Calculated properties

r2SCAN+D3(BJ)-ATM gives Sn4GeS4Se6 [Cm] a formation energy of -0.43 eV/atom.
vdW-DF-cx gives a neutral Y-on-Al antisite defect (YAl) in trigonal Y₃PdNiCuAl₃ [P3] (supercell of 27 atoms) a density of states within about 0.4 eV of the Fermi level of 0.662 states/eV per atom.
HISS gives the (1 1 0) facet of tetragonal Pd₃NiCu₂ intermetallic [P4/mmm] (thickness t = 8.3 Å) (remark: doubtful: it includes the strain energy of another functional's geometry) a surface energy of 1.09 J/m2.
r2SCAN meta-GGA predicts that the (0 0 1) facet of orthorhombic RuGa₂ intermetallic [Fddd] (thickness t = 8.7 Å) has a surface energy of 1.81 J/m2.